Computed values

L1₂ Al₃Sc Σ3 (112)[11̄0] symmetric tilt grain boundary with Ru replacing Sc (with 0.61 solute atoms per square nanometre) was studied in RPBE (remark: not checked against measurements), where its E_seg at the most stable site vs. the same site type in bulk Al₃Sc (negative if bound) equals -1.23 eV.